First-principles data

Formula; Space group; System; Theory; Remark; Result
W3GaC2; #194; -0.8% biaxial strain parallel to (0001); PBEsol; -; "DOS near E_F (about ±0.4 eV) 0.603 states/eV per atom; strain energy per atom 2.466 meV/atom; avg. in-plane stress (+ = tension) -3.591 GPa"
DyCuPb; #129; -; HSE06; doubtful: the cells may be in different spin or electronic states, so their differences needn't come from the stated change; "DOS near E_F (about ±0.4 eV) 0.457 states/eV per atom; electron spin polarization in an energy window around E_F 16.10 %; largest on-site spin moment 5.075 μB"
Ni3Pt5Si4; #121; I-42m-type order, 75% pairs of dissimilar atoms; HSE06; -; DOS near E_F (about ±0.4 eV) 0.296 states/eV per atom
Fe13CoIr2; #123; -; HSE06; -; "DOS near E_F (about ±0.4 eV) 0.298 states/eV per atom; electron spin polarization in an energy window around E_F -21.39 %; largest on-site spin moment 3.252 μB"
WVSTe3; #156; using the WMoSTe3 cell parameters; rev-vdW-DF2; -; "DOS near E_F (about ±0.4 eV) 0.454 states/eV per atom; electron spin polarization in an energy window around E_F -12.26 %; largest on-site spin moment 0.761 μB"
La6PAs5; #12; [001]–[010] shear strain: +4.5%; BLYP; -; DOS near E_F (about ±0.4 eV) 0.141 states/eV per atom
HgPbF6; P-3; -; v2-sregTM; -; DOS near E_F (about ±0.4 eV) 0.162 states/eV per atom
IrWO4; #109; uniaxial strain ∥ [100]: +1.6%, transverse dimensions constant; PBEsol; -; "DOS near E_F (about ±0.4 eV) 0.496 states/eV per atom; strain energy per atom 3.707 meV/atom; uniaxial tensile stress (negative in compression) 7.059 GPa"